Simulation summary

* ordered HfS₁.₂Se₀.₈ (#156), +2% biaxial strain parallel to (0001): HSE06@PBE calculated smallest valence-to-conduction band gap at the same k-point 2.030 eV
* ZrPtS₂Se₂, two-dimensional structure: HSE03 calculated smallest valence-to-conduction band gap at the same k-point 1.419 eV